Calculated properties

When TiCoRuAl intermetallic [F-43m, no. 216] is calculated with r2SCAN, the density is 7.53 g/cm³, the energy above competing phases is -24 meV/atom and the cohesive energy is 5.57 eV/atom.